According to HISS, tetragonal La5NS4(110) (space group I4/mmm, no. 139) (11.5-Å-thick slab) has a theoretical band gap of 0.00 eV.